First-principles data

When Ti(CH3CH(CH3)O)2 adsorbed on Si-terminated C54-TiSi2(111) is calculated with rev-vdW-DF2, the shortest bond from adsorbate Ti to surface Si is 2.59 Å, the shortest bond from adsorbate Ti to surface Ti is 2.90 Å, the shortest bond from adsorbate O to surface Si is 1.85 Å, the C-C bond length within the adsorbate is 1.52 Å, the longest Ti-O bond length within the adsorbate is 2.00 Å and the longest C-O bond length within the adsorbate is 1.46 Å.